Computed values

Task: estimate the HSE result for Y2SnS4 (Fd-3m).
Answer: calculated bandgap 1.95 eV

Task: estimate the r²SCAN result for TiIrSn (Pnma).
Answer: calculated bandgap 0.00 eV